crystal; space group; case; method; remark; result
monoclinic AlTlI4; P2_1/c; neutral I vacancy (site 1 of 4), 24 atoms per supercell, pure elements as reference; DFT-r2SCAN; -; formation energy 2.9 eV
orthorhombic PtSi; Pnma; Fe substituting for Pt, 1 in 16; DFT-r2SCAN; -; "mean distance from the doped site to its 10 nearest neighbours 2.574 Å; change in volume per atom -1.612 %"
cubic TiCa6O8; Fm-3m; -; SevenNet-l3i5 (machine-learned potential); -; formation energy -3.0 eV per atom
Ruddlesden-Popper barium orthostannate; I4/mmm; substitutional Na impurity at the Sn site, on 1 of 5 sublattice sites; DFT-PBEsol; doubtful: differences from other cells or methods may come from unequal k-meshes, smearings or other settings; largest spin moment on one atom 0.506 μB
monoclinic NiPdFe3Mn; Pm; substitutional Co impurity at the Pd site, on 1 of 6 sublattice sites; PET-OMat-S (machine-learned potential); -; substitution energy 0.0 eV
(0 0 1)-oriented tetragonal Bi4Sc5Se surface; I4/mmm; d_slab = 14.6 Å; DFT-r2SCAN; -; work function 3.9 eV
orthorhombic In3RhScMg; Pmma; -; DFT-r2SCAN; -; density of states within about 0.4 eV of the Fermi level 0.293 states/eV per atom
tetragonal SnLa2CaO; P4/mmm; neutral Ca vacancy, 30-atom supercell; SG4; -; density of states within about 0.4 eV of the Fermi level 0.712 states/eV per atom
hexagonal ZnZr4N3; P6_3/mmc; -; HISS; -; density of states within about 0.4 eV of the Fermi level 0.291 states/eV per atom
V3SiC; Cmcm; (110) surface, 11.5 Å film; DFT-PBEsol; -; work function 3.8 eV
tetragonal SnMnFe2N; P4/mmm; -; vdW-DF; doubtful: the result may owe much to the strain of another method's geometry; "density of states within about 0.4 eV of the Fermi level 0.941 states/eV per atom; spin polarisation near the Fermi level -8.35 %; largest spin moment on one atom 2.102 μB"
(0 0 1)-oriented tetragonal Sn6Ru4Y surface; I-42m; d_slab = 9.8 Å; r2SCAN+SOC; -; density of states within about 0.2 eV of the Fermi level 0.596 states/eV per atom
(1 0 0)-oriented tetragonal Fe2La3N3P2 surface; I4/mmm; d_slab = 3.8 Å; PBEsol+DMFT; -; "largest lasting moment of a d shell in the paramagnet 1.763 μB; largest instantaneous moment of a d shell 2.336 μB"
(11-20)-oriented hexagonal AlCrZrC surface; P-6m2; d_slab = 4.6 Å; DFT-r2SCAN; -; work function 3.3 eV
orthorhombic InWO4; Cmmm; neutral W vacancy, 24 atoms per supercell, pure elements as reference; DFT-HSE06; doubtful: it includes the strain energy of another functional's geometry; formation energy 6.6 eV
(1 0 0)-oriented tetragonal ZnHg2Cd2Te5 surface; I-4m2; d_slab = 6.8 Å; r2SCAN+D3(BJ)-ATM; doubtful: it includes the strain energy of another functional's geometry; surface energy 0.3 J/m²
Mg5AgZn2; Fmmm; Al substituting for Zn, 1 in 8; PET-OMAD-S (machine-learned potential); -; substitution energy 0.4 eV
monoclinic Al4Sc3YO12; Pm; -; r2SCAN+D3(BJ)-ATM; -; volume 9 Å³ per atom
CaYNi4Si4; Cmmm; Pd substituting for Ni, 1 in 12; DFT-PBEsol; -; substitution energy -0.2 eV
(1 0 1)-oriented tetragonal CoNb2 surface; I4/mcm; d_slab = 3.8 Å; DFT-HSE06; -; work function 4.0 eV
trigonal Al3Ru6NbTi2; P-3m1; neutral Al antisite on the Ti site, 36 atoms per supercell, pure elements as reference; DFT-HSE06; doubtful: it includes the strain energy of another functional's geometry; formation energy 0.5 eV
NaGaTe2; I-42d; -; DFT-PBEsol; -; formation energy -0.5 eV per atom
(1 1 0)-oriented orthorhombic PdCsCl3 surface; Ibam; d_slab = 8.3 Å; WC; doubtful: it includes the strain energy of another functional's geometry; surface energy 0.1 J/m²
rhombohedral Ga2ZnCoSc4; R-3m; substitutional Ag impurity at the Zn site, on 1 of 4 sublattice sites; DFT-r2SCAN; -; "density of states within about 0.4 eV of the Fermi level 0.466 states/eV per atom; spin polarisation near the Fermi level -3.11 %; net spin moment of the cell 2.931 μB; largest spin moment on one atom 1.710 μB"